First-principles data

MACE-MPA-0 (machine-learned potential) predicts that Cd3 S5 Se1 Zn3 (#156) has a VRH shear modulus G of 19.81 GPa, an isotropic Young's modulus in the Voigt–Reuss–Hill (VRH) scheme of 52.93 GPa, an elastic modulus C11 of 78.91 GPa, an elastic modulus C12 of 40.85 GPa, an elastic modulus C13 of 34.70 GPa and an elastic modulus C33 of 108.2 GPa.
SevenNet-0 (machine-learned potential) gives a sheet of Mo3S4Se2 (-0.5% biaxial strain in its plane) (remark: without LO-TO splitting) a highest Γ-point phonon frequency of 422 1/cm.
WC predicts that La1 O3 Y1 (#156) has a V/N of 14.7 Å^3/atom.
DFT (PBEsol) gives As2 In3 Sb1 (#8) (Cm-ordered, unlike-pair fraction 50%) a lattice constant a of 22.90 angstrom, a lattice constant b of 4.410 angstrom, a unit-cell edge length c of 7.638 angstrom, a crystallographic density Dx of 5.627 g/cm^3, an average distance from each atom to its closest neighbor of 2.665 angstrom and a cell angle beta (conventional cell) of 109.5 °.
DFT (r2SCAN) predicts that HfZr2TiO8 (Cm) has a hole effective mass mh* harmonically averaged over directions of 3.403 m₀.
PBE+D3(BJ) gives 1T-HfS2 (#164) (+1% axial strain in the [1-100] direction) (remark: doubtful) a CBM effective mass of 0.55 m₀.
DFT (PBEsol) predicts that LaB2 (P6/mmm) (+1.5% biaxial strain in the (11-20) plane) (remark: without LO-TO splitting) has a highest Γ-point phonon frequency of 605 1/cm.
PET-OMat-S (machine-learned potential) gives Co3 Nb2 Ni1 (#194) a ΔEf of -0.15 eV per atom.